Simulation summary

amorphous InGaZnO4 of low density (4.75 g/cm³), O atom (bonded to 1 In, 1 Ga and 1 Zn at 1.85 to 2.04 Å), defect-free, quenched sample 4 | LAK on r2SCAN geometries (remark: such values missed their lab check; a learned potential made the glass) | quadrupole coupling C_Q of ¹⁷O 2.94 MHz